Calculated properties

When SrSe (Fm-3m) is measured, the zone-centre TO phonon is 141 cm⁻¹. We ran PET-OMAD-S (machine-learned potential) on rocksalt strontium selenide (remark: without LO-TO splitting) and found that its highest-frequency Γ mode without LO–TO splitting is 135 cm-1. When C15 W<sub>2</sub>Zr is calculated with r2SCAN (remark: without LO-TO splitting), the highest-frequency Γ mode without LO–TO splitting is 257 cm-1.